formula, symmetry, case, expt., theory, remark, result
MgZn2O3, "P3m1, no. 156", "(0001) in-plane biaxial strain of +2.4%, no out-of-plane cell relaxation", -, rigid-ion Morse (force field), -, "energy relative to the unstrained cell 12.98 meV/atom; mean in-plane stress, positive in tension 6.937 GPa"
Ir2Pd, "I4/mmm, no. 139", (001) in-plane biaxial strain of -1.6%, -, DFT-PBEsol, -, "density of states within about 0.2 eV of the Fermi level 1.237 states/eV per atom; mean Fermi velocity 4.131 10⁵ m/s; mean in-plane stress, positive in tension -8.319 GPa"
Cd7NiO8, "Cm, no. 8", -, -, PBE+U, -, formation energy -1.30 eV/atom
CsGaF4, "I-4m2, no. 119", -, -, DFT (LDA), -, elastic Debye temperature 203.1 K
HfTiC2, "Cmmm, no. 65", -, -, optB86b-vdW, -, formation energy -0.12 eV/atom
AlInGa2P3As, "Pm, no. 6", -, -, DFT-PBEsol, -, volume 22.1 Å³/atom
NaYC2O6, "C2, no. 5", "ε_[100] = +0.8%, uniaxial", -, DFT-PBE, -, lattice constant a 7.053 Å; lattice constant b 5.097 Å; lattice constant c 7.509 Å; density 3.072 g/cm³; mean distance to the nearest neighbour 1.509 Å; shortest distance from Na to its first shell of neighbours 2.392 Å
Sc2YAlO6, "P-6m2, no. 187", at 16 GPa, -, DFT (LDA), -, lattice constant a 3.361 Å; lattice constant c 11.23 Å; density 4.561 g/cm³; mean distance to the nearest neighbour 1.953 Å; mean distance from the Y site to its 5 nearest neighbours 2.030 Å
Ti6GaPb, "P-6m2, no. 187", at 4 GPa, -, DFT-PBE, -, change in volume -3.272 %
HfZrO4, "Pmmn, no. 59", (001) in-plane biaxial strain of -1%, -, DFT-PBEsol, -, lowest optical phonon at the zone centre (negative if imaginary) 48.79 cm⁻¹; mean electronic relative permittivity 5.357; long-wavelength refractive index (mean over directions) 2.314
Ir6PbGe, "P-6m2, no. 187", -, -, DFT-PBEsol, doubtful: it includes the strain energy of another functional's geometry, formation energy 0.33 eV/atom
Mg2PdZn, "P4/mmm, no. 123", "ε_[001] = +0.5%, uniaxial", -, revTPSS, -, calculated band gap 0.00 eV
Ga5AlSb6, "P3m1, no. 156", -, -, DFT-PBE, -, formation energy -0.16 eV/atom
ZrBr4, "P2/c, no. 13", (001) in-plane biaxial strain of -3%, -, rev-vdW-DF2, doubtful, hole mass (harmonic mean over directions) 1.186 m_e
Sb2Te3, "C2/m, no. 12", -, Sb2Te3 (R-3m): band gap = 0.3 eV (300 K), r²SCAN+D3(BJ), -, calculated band gap 0.36 eV
MoSTe, -, sheet, -, DFT-PBEsol, doubtful, ionization energy 4.49 eV